Computed values

[r2SCAN meta-GGA] WPdNi6 (P4/mmm), neutral Pd vacancy, 32-atom cell: average outward relaxation of the first-neighbor shell around the defect = -0.054 Å, displacement d_max of the most displaced host atom = 0.055 Å
[DD-RSH-CAM] AgTe₃I (Pmna, orthorhombic), point defect Se(Te) (3-fold site), 1 out of 24: calculated largest energy gap near the Fermi level = 1.855 eV, calculated energy of the lowest unoccupied state relative to the highest occupied state = 1.855 eV
[r2SCAN meta-GGA] VCo7 (P-6m2) (remark: doubtful): density of states N(E) averaged over approximately E_F ± 0.4 eV = 0.825 states/eV per atom, spin polarization around the Fermi energy = -62.17 %, maximum site-projected spin moment = 1.898 μ_B
[rVV10] Nb3S4 (P-3m1), sheet, 2 layers: density of states N(E) averaged over approximately E_F ± 0.2 eV = 0.312 states/eV per atom